Q: What does r2SCAN+rVV10 give for a surface Ti atom (bonded to 8 Si, and to F of the adsorbate; 2.1 Å below the adsorbate-free surface's top heavy atom) beside intact adsorbed MoF6 on clean C54-TiSi2(001) slab (coverage 0.64 per nm²) (remark: the thin slab distorts; the surface is metastable, as it has a lower form; partly dissociated, with a bond stretched by over 18%; at best metastable, as a reacted form is lower; a bond of the surface opens)?
A: The shortest bond length Ti-Si is 2.60 Å, the longest bond length Ti-Si is 2.81 Å and the bond length Ti-F (to the adsorbate) is 2.09 Å.